r2SCAN+rVV10 run on tetragonal LiLaBi2 (P4/nmm, tetragonal) finished: CIELAB lightness L* = 71, a* value = -2, CIELAB b* = -2, chroma C* = 3
r2SCAN run on HoIrSi3 (I4mm) finished: CIELAB lightness L* = 78, a* value = 2, CIELAB b* = 0.00, chroma C* = 2
r2SCAN run on Fe3NiN (Pm-3m) finished: CIELAB lightness L* = 74, a* value = -4, CIELAB b* = 0.00, chroma C* = 4
r2SCAN run on SrPdZn2In (Imm2) finished: CIELAB lightness L* = 90, a* value = -1, CIELAB b* = 10, chroma C* = 10
r2SCAN run on Ag2InAl (Pmm2) finished: CIELAB lightness L* = 90, a* value = 1, CIELAB b* = 3, chroma C* = 3
r2SCAN run on Ni2CuAuZn4 (R-3m) finished: CIELAB lightness L* = 73, a* value = 10, CIELAB b* = -5, chroma C* = 11
r2SCAN run on orthorhombic Au4Bi (Imma, orthorhombic) finished: CIELAB lightness L* = 83, a* value = 0.00, CIELAB b* = 2, chroma C* = 2
r2SCAN+rVV10 run on hexagonal Sr2Au2BiP (P-6m2, hexagonal) finished: CIELAB lightness L* = 75, a* value = -4, CIELAB b* = 2, chroma C* = 4